DFT results

crystal, space group, system, method, remark, result
VSnCrO6, P42nm, -, r2SCAN+U and HSE06, signs depend on the cell's orientation, e15 coefficient 0.81 C/m2; e31 coefficient 1.04 C/m2; e33 coefficient -0.18 C/m2
Nb3S4, P63/m, at 600 K, r2SCAN, "metallic, and in good metals electrons carry most of the heat; by r2SCAN, their part is 1.9 W/(m K) at 300 K; the lattice part leaves out scattering by electrons, so may be too high", κph ∥ a 2.6 W/m-K; lattice thermal conductivity along the b axis 2.6 W/m-K; lattice part of the thermal conductivity along c 6.6 W/m-K
MgMn2(PO4)2, P-1, at 300 K, r2SCAN+U, -, cubic anharmonicity of the forces at classical thermal amplitudes as a percentage of the harmonic term 13; percentage contribution of four-phonon processes to the scattering of heat-carrying phonons 8; percentage of lattice thermal conductivity from wave-like tunnelling 8
Al2MgGeN4, I-42m, -, r2SCAN, -, Kurtz–Perry effective second-harmonic generation coefficient dKP 1.42 pm/V; max. d_SHG (all polarizations parallel) 1.94 pm/V; Miller's delta 0.033 pm/V
CaSrBaSeO6, F-43m, -, r2SCAN, -, Ba RMS displacement per axis at 298 K 0.073 angstrom; Sr RMS displacement per axis at 298 K 0.106 angstrom; Ca RMS displacement per axis at 298 K 0.067 angstrom; Se RMS displacement per axis at 298 K 0.055 angstrom; O RMS displacement per axis at 298 K 0.106 angstrom
SnBe2GeAs4, I-4, -, r2SCAN, -, hole polaron coupling constant (Froehlich alpha) 0.116; Eb (hole polaron) 3.8 meV; hole-polaron mass m_pol 0.27 m_0; effective LO phonon energy ħω_LO 33 meV
BiAgSeS, P63mc, holes, HSE06 with spin–orbit coupling, -, Seebeck coefficient at 600 K and a carrier concentration of 1e+18 cm⁻³ 770 μV K⁻¹; Seebeck coefficient at 600 K and a carrier concentration of 1e+19 cm⁻³ 580 μV K⁻¹; Seebeck coefficient at 600 K and a carrier concentration of 1e+20 cm⁻³ 382 μV K⁻¹; Seebeck coefficient at 600 K and a carrier concentration of 1e+21 cm⁻³ 192 μV K⁻¹
Sn2P2S6, P21/c, at 300 K, r2SCAN, -, lattice thermal conductivity along the a axis within a single 100 nm grain 0.59 W/m-K; grain-interior phonon thermal conductivity parallel to b at 100 nm grain size 0.34 W/m-K; intragranular κ_lat along the c axis (grain size 100 nm) 0.47 W/m-K